Calculated properties

| crystal | space group | system | method | remark | anisotropic component (A∥ − A_iso)/2 of the ⁹¹Zr hyperfine tensor [MHz] |
|---|---|---|---|---|---|
| ordered Hf0.5Zr0.5O2 | Pc | substitutional Zn on the Hf site, polar orthorhombic phase, Hf and Zr in alternate (001) planes, charge -1, spin 1/2, about C1 symmetry, nucleus: Zr with 7 O at 2.01 to 2.28 Å, 2.28 Å from the atom with the most spin | hybrid DFT (HSE06) | this charge is never the stable one; the isotropic part lacks core polarization | 0.20 |
| monoclinic zirconium(IV) oxide | - | substitutional C on the O site complexed with substitutional C on the O site, charge -1, spin 1/2, on the O site with 4 Zr at a mean 2.21 Å and the O site with 3 Zr at a mean 2.09 Å, about C1 symmetry, nucleus: Zr with 5 O at 2.04 to 2.51 Å and 2 C at 2.14 to 2.18 Å, 2.18 Å from the atom with the most spin | r2SCAN on HSE06 geometries | hardly checked against measurements for such a metal; this charge is never the stable one; the orbital term is left out, and may be large; the isotropic part lacks core polarization; in a test radical the isotropic part was over 25% off the all-electron value | 0.66 |